Calculated properties

Crystal & Space group & System & Method & Result \\
\hline
monoclinic Ag2 S1 Se1 Sn1 Te1 & Cc, No. 9 & - & PBEsol & volume 27.3 Å³ per atom \\
rhombohedral magnesium hafnium fluoride (MgHfF6) & R-3, No. 148 & - & HSE06 & theoretical smallest direct gap 9.707 eV; shear modulus (Hill average) 38.62 GPa; Young's modulus (Hill average) 98.35 GPa; elastic constant C11 120.6 GPa; elastic constant C12 35.70 GPa; elastic constant C13 58.46 GPa \\
tetragonal Ag2 F2 Se1 Sr2 Te1 & P4mm, No. 99 & - & AM05 & elastic constant C33 69.40 GPa; elastic constant C44 32.80 GPa; Poisson's ratio (Hill average) 0.299; longitudinal speed of sound in a polycrystal 3.925 km/s; transverse speed of sound in a polycrystal 2.103 km/s; elastic Debye temperature 254.3 K \\
orthorhombic Hf1 O8 Si1 Ti2 & Cmm2, No. 35 & at 6 GPa & LDA & theoretical band gap 1.65 eV \\
BeZnSe2 & Pmn21 & - & r²SCAN & volume 19.8 Å³ per atom \\
Al4AsBi3 & Pmm2 & - & PBEsol & energy of formation 0.00 eV per atom \\
rhombohedral nickel platinum selenide (Ni2PtSe6) & R-3, No. 148 & - & r2SCAN+D3(BJ) & density 7.707 g/cm³; mean distance to the nearest neighbour 2.401 Å; lattice constant a 6.251 Å; lattice constant c 15.02 Å; mean distance from Ni to its 6 nearest neighbours 2.390 Å; mean distance from Pt to its 6 nearest neighbours 2.502 Å \\
Na2YBiO4 & P2/m & at 7.5 GPa & r²SCAN & lattice constant a 5.650 Å; lattice constant b 3.390 Å; lattice constant c 5.915 Å; density 6.371 g/cm³; mean distance to the nearest neighbour 2.318 Å; shortest distance from Bi to its first shell of neighbours 2.358 Å \\